rev-vdW-DF2 run on CHCHCHC adsorbate on Mo(110) finished: shortest bond from adsorbate C to surface Mo = 2.06 Å, shortest bond from adsorbate H to surface Mo = 2.09 Å, longest C-C bond length within the adsorbate = 1.44 Å, longest C-H bond length within the adsorbate = 1.14 Å